Simulation summary

## zinc-blende GaP (space group F-43m), interstitial K
hybrid DFT (HSE06) results
remark: this charge state isn't settled
distance from the K atom to its nearest neighbour, P (charge -1): 2.65 Å